formula & symmetry & case & theory & result \\
\hline
Au$_{4}$Ag$_{3}$Cu$_{2}$ & C2/m, #12 & - & r2SCAN & σ$_{abs}$/V for a small spherical nanoparticle in water at λ = 400–700 nm 34 μm²/μm³; σ$_{abs}$/V for a small spherical nanoparticle in water at λ = 700–1350 nm 0.93 μm²/μm³ \\
SnRu$_{5}$Mg$_{2}$Si$_{2}$ & P4/mbm, #127 & 99Ru Mössbauer spectrum & r2SCAN & ⟨δ⟩ relative to Ru metal -0.52 mm/s \\
Rh$_{6}$MnMg$_{5}$ & Cmmm, #65 & - & r2SCAN & shear modulus of elasticity 72.6 GPa; Young's modulus (Y) 185 GPa; Poisson ratio 0.27; ρ$_{calc}$ 7.56 g/cm3; hydrostatic bulk modulus 135 GPa; elastic anisotropy (universal index) 0.25 \\
AuYOSe & Cmme, #67 & - & r2SCAN & B$_{0}$ 90 GPa \\
Nb$_{14}$TiHf & Cmmm, #65 & - & r2SCAN & minimum Nb–Nb interatomic distance 2.76 Å; Hf–Nb nearest-neighbor distance 2.89 Å; Ti–Nb nearest-neighbor distance 2.89 Å \\
GaRu$_{3}$Sc$_{4}$ & R-3m, #166 & - & r2SCAN & wavelength of the reflectance dip 430 nm; R at the reflectance dip 39 % \\
SnZnZr$_{4}$C$_{2}$ & P-6m2, #187 & - & r2SCAN & DOS at E$_{F}$ 0.48 per eV per atom \\
Ga$_{16}$Co$_{3}$Ho$_{4}$ & P4/mmm, #123 & - & r2SCAN & R(450 nm) 57 %; R(550 nm) 57 %; R(633 nm) 58 %; R(650 nm) 58 % \\
MnPbGe$_{2}$Cl$_{8}$ & P-1, #2 & - & r²SCAN+U+rVV10 & electron effective mass at 6° from [1−11] 1.1 m_0; electron effective mass at 9° from [110] 1.6 m_0; electron effective mass at 12° from [1−1−1] 5.2 m_0 \\
ErTbTl$_{2}$Se$_{4}$ & P2/m, #10 & - & r²SCAN+rVV10 shifted to the HSE06 gap & refractive index n (λ → ∞) 2.73; high-frequency dielectric constant ε$_{∞}$ 7.46; index of refraction n for 589 nm light 2.98; birefringence in the long-wavelength limit 0.098; Δn(589 nm) 0.126; direct absorption edge (α = 1 μm⁻¹) 2.91 eV \\
Au$_{5}$Bi$_{2}$F$_{21}$ & P-1, #2 & - & r2SCAN & conduction-band density-of-states effective mass 2.3 m_0; conduction-band effective DOS at 300 K 9e+19 per cm³; energy of the next conduction band above the lowest one 0.21 eV; hole mass 20 m_0; DOS effective mass m*$_{DOS}$ (holes) 12 m_0; effective valence band density of states (300 K) 1.1e+21 per cm³ \\
La2Ni5Ga3 & Ibam & - & r2SCAN & average QTAIM charge of La 1.49 e; average QTAIM charge of Ni -0.54 e; average QTAIM charge of Ga -0.09 e \\